{"formula": "RbLiTcBr₆", "sg": "P-31c, no. 163", "xc": "r2SCAN+rVV10 shifted to the HSE06 gap", "refractive index at 589 nm (across c)": 2.09, "refractive index at 589 nm (along c)": 2.03}
{"formula": "Nd2ScRhO6", "sg": "P21/c", "xc": "r2SCAN shifted to the HSE06 gap", "refractive index at 589 nm (nearly perpendicular to the ab plane)": 2.21, "refractive index at 589 nm (at 3° from a)": 2.23, "refractive index at 589 nm (along b)": 2.26}
{"formula": "K₂NdTbSe₄", "sg": "P2/m, no. 10", "xc": "r2SCAN+rVV10 shifted to the HSE06 gap", "refractive index at 589 nm (perpendicular to the ab plane)": 2.32, "refractive index at 589 nm (along b)": 2.51, "refractive index at 589 nm (along a)": 2.52}
{"formula": "Tl2Cr2AsS6", "sg": "C2/m", "xc": "r2SCAN shifted to the HSE06 gap", "refractive index at 589 nm (at 38° from c)": 3.87, "refractive index at 589 nm (at 23° from a)": 4.03, "refractive index at 589 nm (along b)": 4.16}